Calculated properties

1. epsilon-FeSi in P2_13, no. 198, (001) facet, thickness t = 4.4 Å: DFT-r2SCAN (remark: doubtful) work function 4.42 eV
2. TaNbO5 (tantalum niobium oxide) in Pmc2_1, no. 26, ruthenium-for-tantalum substitution, substituted fraction x = 1/4: BLYP (remark: doubtful: it includes the strain energy of another functional's geometry) substitution energy 8.59 eV